First-principles data

1. amorphous indium-zinc oxide (1:1 In:Zn), In atom (with a share of the trapped electrons; neighbours O at 2.15, 2.28, 2.28 and 2.30 Å; nearest metal In at 2.96 Å; 5.11 Å from the defect) at interstitial H (charge -1; as a hydroxyl; nearest metals Zn at 2.6 Å, Zn at 2.6 Å, In at 2.7 Å, In at 2.7 Å and Zn at 3.0 Å): DFT (r2SCAN) (remark: such values missed their lab check, which had only other elements; a learned potential made the glass; it may ionize in a larger cell; metals trap two of the electrons, and in HSE06 such forms are almost never as stable as charge +1; includes a lasting rearrangement of the glass; the sign means little, as η is near 1) quadrupole coupling C_Q of ¹¹⁵In -197 MHz, field-gradient asymmetry η 0.93
2. bilayer of α-In2Se3-type Ga2S3 (fourfold side down) sliding from AbBcA BaAcB to AbBcA CbBaC stacking, sites lettered from the bottom, anions in capitals: optB86b-vdW (remark: not checked against measurements) peak interlayer shear stress (out of AbBcA BaAcB stacking) 322 MPa
3. Ir(MeCp) adsorbed on Ir(111) precovered with 3.7 N per nm², 1.61 nm² cell: rev-vdW-DF2 (remark: this method missed its lab check on clean surfaces) formation energy (against Ir(s), CH4(g) and H2(g)) 5.29 eV
4. amorphous mixed oxide of indium, gallium and zinc in the atomic proportions 1:4:1, Zn atom (bonded to 4 O; 2.77 Å from the defect) at an O vacancy with one H 2.5 Å away (charge +1; as H on metal; the missing O was bonded to 3 Ga; the metals nearest to the vacant site are Ga at 1.8 Å, Ga at 2.2 Å, Ga at 2.3 Å, Zn at 2.8 Å and Ga at 3.1 Å): DFT (r2SCAN) (remark: such values missed their lab check; a learned potential made the glass) quadrupole coupling C_Q of ⁶⁷Zn 26.6 MHz, field-gradient asymmetry η 0.31
5. adsorbed Ru(CO) on Al/Ru-terminated RuAl(110): rev-vdW-DF2 (remark: some starts fell apart, so it may be short-lived) shortest bond from adsorbate Ru to surface Al 2.44 Å, shortest bond from adsorbate Ru to surface Ru 2.54 Å, shortest bond from adsorbate C to surface Ru 2.02 Å, shortest bond from adsorbate C to surface Al 2.30 Å, shortest bond from adsorbate O to surface Ru 2.28 Å, Ru-C bond length within the adsorbate 1.98 Å
6. rutile SnO2 in P42/mnm, C on O's site, net spin 1 μB at charge +5 and 0 μB at charge +4, in a metastable form at charge +5: HISS (remark: it has rearranged away from the named sites; one charge is never the lowest (negative U); the same atoms are lower as another defect; a lower electronic state was found; an unsure charge correction; such barriers missed their lab check, and real ones can be far lower) classical capture barrier from the configuration-coordinate curves (hole capture at charge +4) 0.07 eV, Marcus capture barrier (hole capture at charge +4) 0.03 eV
7. hydroxylated β-Ga2O3(010), with 5.8 terminal OH and 5.8 bridging OH per nm², Ga atom (in C4H10Ga; bonded to 2 C, and to 2 O of the surface) of the adsorbed product of the step O-H* + GaEt3 → O-GaEt2* + C2H6, coverage 0.73 per nm²: r2SCAN ΔSCF on r2SCAN+rVV10 geometries (remark: not checked against measurements; the product may have lower forms) core-level Ga 2p3/2 binding-energy shift (relative to Ga bonded to 3 C in gaseous GaEt3) -0.75 eV, initial-state part of the Ga 2p3/2 shift (relative to Ga bonded to 3 C in gaseous GaEt3) 0.08 eV, final-state (screening) part of the Ga 2p3/2 shift (relative to Ga bonded to 3 C in gaseous GaEt3) -0.83 eV
8. α-Al2O3, pair made of an Al monovacancy and a Ca-for-Al substitution, charge -2, atom: Al with 6 O at 1.82 to 2.35 Å, 3.7 Å from the defect: HSE06 ΔSCF on r2SCAN geometries (remark: such values missed their lab check, which had only other elements) core-level Al 2p binding-energy shift (relative to the perfect crystal) 0.11 eV
9. gaseous AlMeEt, name: ethyl(methyl)aluminium: binary-encounter-Bethe (BEB) theory on G0W0 levels//ωB97X-D3(BJ) (remark: this method missed its lab check) peak total electron-impact ionization cross section 13.4 Å²
10. ZnGaInO4 in P2/m, pair made of an O interstitial and an O interstitial, with its cations ordered, net spin 1 μB at charge -1 and 0 μB at charge -2: DD-r2SCAN (remark: one charge is never the lowest (negative U); the pair isn't bound at some charges) transition level above valence band (-1/-2) 2.64 eV, transition level below conduction band (-1/-2) 1.44 eV
11. rutile (TiO2), pair made of a Mg-for-Ti substitution and a Mg-for-Ti substitution, charge -1, spin 1/2, about C1 symmetry, nucleus: O with 3 Ti at 1.90 to 2.01 Å, 2.53 Å from the atom with the most spin: r2SCAN on HSE06 geometries (remark: this charge is never the stable one) net spin on the atom (in its Voronoi cell) 0.016 electrons
12. alpha-GaN, pair made of a S-for-N substitution and a Li-for-Ga substitution, net spin 1 μB at charge 0 and 0 μB at charge -1: hybrid DFT (HSE06) (remark: such barriers missed their lab check, and real ones can be far lower) classical capture barrier from the configuration-coordinate curves (electron capture at charge 0) 0.91 eV